{"formula": "AgBiIn (1 0 0) surface", "sg": "No. 44", "case": "8.0 Å film", "xc": "DFT-r2SCAN", "density of states N(E) averaged over approximately EF ± 0.2 eV [states/eV per atom]": 0.342}
{"formula": "ordered Hf0.5Ti0.5C (10-10) surface", "sg": "No. 166", "case": "4.6 Å film", "xc": "DFT-PBEsol", "density of states N(E) averaged over approximately EF ± 0.2 eV [states/eV per atom]": 0.794}
{"formula": "InLi3 (1 1 0) surface", "sg": "No. 225", "case": "9.4 Å film", "xc": "WC", "remark": "doubtful", "density of states N(E) averaged over approximately EF ± 0.2 eV [states/eV per atom]": 0.449}
{"formula": "CsCl-type CdSr (1 1 0) surface", "case": "11.2 Å film", "xc": "DFT-r2SCAN", "density of states N(E) averaged over approximately EF ± 0.2 eV [states/eV per atom]": 0.886}